According to r²SCAN, Au4AgPdMg2 [P4/mmm, tetragonal] has a ⟨q_Bader⟩(Mg) of 1.64 e, a ⟨q_Bader⟩(Pd) of -0.38 e, a ⟨q_Bader⟩(Ag) of -0.15 e and a ⟨q_Bader⟩(Au) of -0.68 e. At the r²SCAN level, TaZr3Y3N8 [R-3m, rhombohedral] shows a ⟨q_Bader⟩(Y) of 1.90 e, a ⟨q_Bader⟩(Zr) of 2.21 e, a ⟨q_Bader⟩(Ta) of 2.51 e and a ⟨q_Bader⟩(N) of -1.86 e. At the r²SCAN level, Al5InSr3Ba2 [P-6m2, hexagonal] shows a ⟨q_Bader⟩(Ba) of 0.99 e, a ⟨q_Bader⟩(Sr) of 1.24 e, a ⟨q_Bader⟩(In) of -2.22 e and a ⟨q_Bader⟩(Al) of -0.70 e. According to r²SCAN, Pd8MgP2 [C2/m, monoclinic] has a ⟨q_Bader⟩(Mg) of 1.60 e, a ⟨q_Bader⟩(Pd) of -0.22 e and a ⟨q_Bader⟩(P) of 0.10 e. At the r2SCAN+rVV10 level, Pb2SnGeS5 [Cmc21] shows a ⟨q_Bader⟩(Pb) of 1.10 e, a ⟨q_Bader⟩(Sn) of 1.06 e, a ⟨q_Bader⟩(Ge) of 1.32 e and a ⟨q_Bader⟩(S) of -0.92 e. According to r²SCAN, Al5Fe6V [C2/m, monoclinic] has a ⟨q_Bader⟩(V) of 0.93 e, a ⟨q_Bader⟩(Fe) of -1.51 e and a ⟨q_Bader⟩(Al) of 1.63 e. At the r²SCAN level, TaGaCaO5 [C2/c, monoclinic] shows a ⟨q_Bader⟩(Ca) of 1.66 e, a ⟨q_Bader⟩(Ga) of 1.95 e, a ⟨q_Bader⟩(Ta) of 3.07 e and a ⟨q_Bader⟩(O) of -1.34 e. At the r²SCAN level, La2RhPt [Amm2] shows a ⟨q_Bader⟩(La) of 1.40 e, a ⟨q_Bader⟩(Rh) of -1.28 e and a ⟨q_Bader⟩(Pt) of -1.52 e. At the r²SCAN level, Pb2KIO6 [P2_1/c, monoclinic] shows a ⟨q_Bader⟩(K) of 0.86 e, a ⟨q_Bader⟩(Pb) of 1.42 e, a ⟨q_Bader⟩(I) of 3.59 e and a ⟨q_Bader⟩(O) of -1.21 e. According to r²SCAN, InAc2LiS5 [Cmc2_1, orthorhombic] has a ⟨q_Bader⟩(Li) of 0.90 e, a ⟨q_Bader⟩(In) of 1.36 e, a ⟨q_Bader⟩(Ac) of 2.10 e and a ⟨q_Bader⟩(S) of -1.29 e. According to r²SCAN, post-perovskite MgGeO3 [Cmcm] has a ⟨q_Bader⟩(Mg) of 1.77 e, a ⟨q_Bader⟩(Ge) of 2.52 e and a ⟨q_Bader⟩(O) of -1.43 e. At the r2SCAN+rVV10 level, Ba2TaAs3 [Cmcm] shows a ⟨q_Bader⟩(Ba) of 1.29 e, a ⟨q_Bader⟩(Ta) of 1.26 e and a ⟨q_Bader⟩(As) of -1.28 e.